Calculated properties

Ni substituting for Al at the (101)[010] symmetric tilt grain boundary in θ-CuAl2, 1.08 solute atoms per nm² by PBEsol (remark: not checked against measurements; a lower structure of the clean boundary exists) -> segregation energy from the same sort of site in bulk CuAl2 (negative if bound) (most stable site) -0.87 eV